hexagonal Ti₂VMoN₄ (P-6m2)
functional: DFT-r2SCAN
enthalpy of formation: -1.28 eV per atom

triclinic ordered Ta₀.₅Nb₀.₅W₅ (P-1)
functional: DFT-PBEsol
enthalpy of formation: -0.06 eV per atom

triclinic Ca₂Al₇GaO₁₄ (P1)
functional: DFT-r2SCAN
enthalpy of formation: -3.19 eV per atom

ScHfAl (P4/nmm)
functional: DFT-PBEsol
enthalpy of formation: -0.20 eV per atom

tetragonal MgAuZn₂Se₄ (I-42m)
functional: r2SCAN+SOC
enthalpy of formation: -0.67 eV per atom

monoclinic TiNbRu₄Rh₂Al₄ (C2/m)
functional: vdW-DF-cx
remark: doubtful: it includes the strain energy of another functional's geometry
enthalpy of formation: -0.75 eV per atom

orthorhombic Ag₃Cu (Pmm2)
functional: r2SCAN+D4
enthalpy of formation: 0.10 eV per atom

trigonal PdTeSe (P3m1)
functional: MS0
enthalpy of formation: -0.38 eV per atom

tetragonal AgMg₂AlO₄ (I-42m)
functional: DFT-HSE06
enthalpy of formation: -2.32 eV per atom

Sc2MoGa3 (R-3m)
functional: DFT-PBEsol
enthalpy of formation: -0.50 eV per atom

orthorhombic ZrGe₂C₃ (Imm2)
functional: DFT-r2SCAN
enthalpy of formation: 0.24 eV per atom

orthorhombic TaNbCN (Pmma)
functional: DFT-HSE06
remark: doubtful: it includes the strain energy of another functional's geometry
enthalpy of formation: -0.92 eV per atom

monoclinic ordered Hf₀.₂₅Zr₀.₇₅Ge (Cm)
functional: TM
remark: doubtful: it includes the strain energy of another functional's geometry
enthalpy of formation: -0.92 eV per atom

In3O4I (P4/mmm)
functional: MACE-MPA-0 (machine-learned potential)
enthalpy of formation: -1.27 eV per atom

tetragonal Cu₅InGe (P4/mmm)
functional: mBEEF
remark: doubtful: it includes the strain energy of another functional's geometry
enthalpy of formation: 0.02 eV per atom

Rb2RuO2Cl4 (I4/mmm)
functional: MACE-MPA-0 (machine-learned potential)
enthalpy of formation: -1.31 eV per atom